Crystal & Space group & Case & Method & Mean density of states in a window of roughly ±0.2 eV centred on EF [states/eV per atom] \\
\hline
Ti4InSiC2 & P-6m2 & (11-20) surface, 4.6 Å film & HSE06 & 0.335 \\